Computed values

With DFT-PBE, we obtain for PdRuFe4 in Cmmm (1 + 1 superlattice) a mean separation ⟨d⟩ between palladium and its 14 closest neighbors of 2.782 angstrom.